[WC] Y₂HfTiO₇ in No. 12, C2/m order with 0% unlike pairs: E − E(Cm ordering) = 9.984 meV atom⁻¹
[rSCAN] InGa₂AlSb₄ in No. 1, P1 order with 56% unlike pairs (remark: doubtful: it includes the strain energy of another functional's geometry): E − E(Cm ordering) = 1.070 meV atom⁻¹